First-principles data

WO3 (P4/nmm), +1.5% shear strain between [001] and [100]; optB86b-vdW; energy relative to the unstrained structure: 0.593 meV atom⁻¹; shear stress: 0.884 GPa
tetragonal Pt₇Ti (I4/mmm, tetragonal), +0.5% biaxial strain in the (001) plane; PET-OMat-S (machine-learned potential); energy relative to the unstrained structure: 0.538 meV atom⁻¹; average in-plane stress (tensile positive): 1.113 GPa
La3Ni2O6 (I4/mmm), +2.4% biaxial strain in the (001) plane, other dimensions held; SevenNet-0 (machine-learned potential); energy relative to the unstrained structure: 12.19 meV atom⁻¹; average in-plane stress (tensile positive): 5.660 GPa
calcium ferrite-type CaAl2O4 (Pnma), +3% biaxial strain in the (001) plane; r2SCAN meta-GGA (remark: doubtful); energy relative to the unstrained structure: 19.54 meV atom⁻¹
orthorhombic PdAg₂O₂ (Immm, orthorhombic), +2% biaxial strain in the (010) plane, other dimensions held; DFT (PBEsol); energy relative to the unstrained structure: 5.719 meV atom⁻¹; average in-plane stress (tensile positive): 3.557 GPa
monoclinic C₆H₁₀S₂ (P2₁/c, monoclinic), -1.5% biaxial strain in the (001) plane; PET-OMAD-S+D3(BJ) (machine-learned potential); energy relative to the unstrained structure: 0.250 meV atom⁻¹; average in-plane stress (tensile positive): -0.280 GPa
indium monoselenide, nanosheet, -0.8% uniaxial strain along a shortest lattice vector; r2SCAN meta-GGA; energy relative to the unstrained structure: 0.405 meV atom⁻¹; uniaxial stress (tension positive): -0.440 N/m
orthorhombic Al₇InN₂P₆ (Pmm2, orthorhombic), +2.4% uniaxial strain along [010], other dimensions held; GFN1-xTB (tight binding); energy relative to the unstrained structure: 4.115 meV atom⁻¹; axial stress under uniaxial loading (tensile positive): 2.652 GPa
orthorhombic Ni₃CoSi₄ (Pmc2₁, orthorhombic), -4.5% biaxial strain in the (001) plane; SevenNet-l3i5 (machine-learned potential); energy relative to the unstrained structure: 24.49 meV atom⁻¹; average in-plane stress (tensile positive): -7.080 GPa
trigonal VNaCs₂I₆ (P3̄m1, trigonal), +1.5% shear strain between [1-100] and [0001]; MACE-MPA-0 (machine-learned potential); energy relative to the unstrained structure: 0.097 meV atom⁻¹; shear stress: 0.044 GPa
cubic Cu₅Ti (F4̄3m, cubic), +0.5% uniaxial strain along [110]; EAM (force field); energy relative to the unstrained structure: 0.141 meV atom⁻¹; axial stress under uniaxial loading (tensile positive): 0.636 GPa
D022 NbAl3 (I4/mmm), +2.25% shear strain between [100] and [001]; SevenNet-0 (machine-learned potential); energy relative to the unstrained structure: 0.632 meV atom⁻¹; shear stress: 0.567 GPa